Measurements on Ho2O3 (Ia-3) find a band gap of 5.42 eV. We ran r²SCAN on Ho₂O₃ (holmium sesquioxide) (space group P-3m1, no. 164) (remark: not the ground state) and found that its theoretical band gap is 2.40 eV.
We ran r²SCAN on a (11-20)-oriented surface of PdNi₅ (space group P-6m2, no. 187) (t_film = 7.6 Å) and found that its average nearest-neighbor distance is 2.386 Å, its z_max − z_min of the slab's atomic positions is 7.019 Å and its minimum interatomic distance is 2.315 Å.
When a (100)-oriented surface of Cs₂PdI₂Cl₄ (space group I4/mmm, no. 139) (t_film = 16.1 Å) is calculated with GGA-PBEsol, the E_vac − E_VBM is 6.29 eV.
We ran GGA-PBEsol on a (010)-oriented surface of Y₆SbTe₃S₂ (space group C2/m, no. 12) (t_film = 18.5 Å) and found that its γ_surf is 1.05 J/m^2.
In experiments on undoped InSe (γ, R3m), the band gap is 1.26 eV (single crystal, 300 K, direct). We ran DD-RSH-CAM on the point defect Au_In (site 2 of 2) in 3R-indium(II) selenide (dopant: Au, 7.14%) (remark: doubtful) and found that its theoretical largest E_g near the Fermi energy is 0.944 eV.
When the (110) surface of Cr4SnS8 (space group F-43m) (10.6 Å film) is calculated with TM, the work function φ is 4.96 eV.
We ran r²SCAN+D3(BJ)-ATM on KCaClBr₂ (space group Cmcm, no. 63) and found that its effective mass of electrons is 0.78 m_0.
When a neutral P-on-Al antisite (next to 4 P) in Al5NP4 (space group I-4) (30-atom cell) is calculated with GAM, the total spin magnetic moment of the cell is 0.000 μ_B and the maximum local spin moment is 0.000 μ_B.
We ran DFT-LDA on Ta₂CrS₅Se (space group Cm, no. 8) and found that its theoretical band gap is 0.00 eV.
When the point defect Cd_Hg (q = 0) (site 2 of 3) in Cd₂Hg₃STe₄ (space group Cm, no. 8) (30-atom supercell) is calculated with HISS, the theoretical largest E_g near the Fermi energy is 0.634 eV and the theoretical energy gap between occupied and unoccupied states is 0.634 eV.
We ran r²SCAN on a (101)-oriented surface of Zr₅Mo (space group P4/mmm, no. 123) (t_film = 6.4 Å) and found that its density of states within about 0.2 eV of the Fermi energy is 1.192 states/eV per atom.
When a (010)-oriented surface of VPd₅ (space group Cmmm, no. 65) (t_film = 11.4 Å) is calculated with HSE, the density of states within about 0.2 eV of the Fermi energy is 0.527 states/eV per atom, the spin polarization near E_F is 21.96 % and the maximum local spin moment is 1.923 μ_B.
Experimentally, undoped BaO (rocksalt, Fm-3m) has a band gap of 4.0 eV. When the point defect Lu_Ba in NiAs-type baria (space group P6₃/mmc, no. 194) (dopant: Lu, 12.5%) is calculated with WC (remark: doubtful), the theoretical largest E_g near the Fermi energy is 2.393 eV.
We ran PET-OMat-S+D3(BJ) (machine-learned potential) on Cs₂PdH₂ (space group Pnnm, no. 58) and found that its Voigt–Reuss–Hill shear modulus is 3.60 GPa, its Hill Young's modulus E_H is 9.78 GPa, its ν (Hill average) is 0.359, its isotropic aggregate V_P is 2.048 km/s, its speed of sound (shear waves, polycrystal) is 0.960 km/s and its θ_D^el is 101.5 K.
When the point defect V_Ni (q = 0) (site 1 of 5) in LaScNi₁₀ (space group Pmmm, no. 47) (24-atom supercell) is calculated with GGA-PBEsol, the density of states within about 0.4 eV of the Fermi energy is 1.244 states/eV per atom, the spin polarization near E_F is -25.12 %, the total spin magnetic moment of the cell is 4.81 μ_B and the maximum local spin moment is 0.360 μ_B.
When a (110)-oriented surface of Heusler MnRh₂Al (t_film = 4.2 Å) is calculated with DFT-LDA, the density of states within about 0.2 eV of the Fermi energy is 0.912 states/eV per atom and the maximum local spin moment is 3.927 μ_B.
We ran r²SCAN on Sc2In2S (space group R-3m) and found that its a is 3.527 Å and its c lattice constant is 31.45 Å.
We ran rev-vdW-DF2 on TaMoSi₂C₄ (space group P3m1, no. 156) (remark: doubtful: it includes the strain energy of another functional's geometry) and found that its E_form is 0.08 eV per atom.
We ran r²SCAN+SOC on a (10-10)-oriented surface of La₃Pt₂In₃ (space group P-62m, no. 189) (t_film = 20.2 Å) and found that its work function φ is 2.84 eV.
We ran EAM (force field) on a (100)-oriented surface of Pd₅Ag₇ (space group C2/m, no. 12) (t_film = 6.4 Å) and found that its γ_surf is 1.27 J/m^2.
We ran r²SCAN on the point defect Vac_V (q = 0) in VRh₇ (space group Fm-3m, no. 225) (32-atom supercell) and found that its average outward displacement of the defect's nearest neighbors is 0.027 Å and its maximum host-atom displacement is 0.027 Å.
We ran r²SCAN+D3(BJ) on the point defect Ba_Sr in SrCu₂B₂O₆ (space group I4/mcm, no. 140) (1 of 4 replaced) (remark: not the ground state) and found that its theoretical largest E_g near the Fermi energy is 1.048 eV and its theoretical energy gap between occupied and unoccupied states is 1.048 eV.
We ran r²SCAN on the point defect V_Zn (q = 0) (site 3 of 3) in Sr₂Zn₄AlGe₃ (space group P-4m2, no. 115) (30-atom supercell) and found that its average outward displacement of the defect's nearest neighbors is -0.124 Å and its maximum host-atom displacement is 0.233 Å.
We ran r²SCAN on a 2D form of MnGeSe₄ (space group P2/m, no. 10) (N = 2 layers) and found that its theoretical band gap is 0.00 eV.